## TaRuGe(112̄0) [P6̄m2, no. 187], film 10.6 angstroms in thickness
PBEsol results
electronic density of states near the Fermi level (within about 0.2 eV): 0.836 states/eV per atom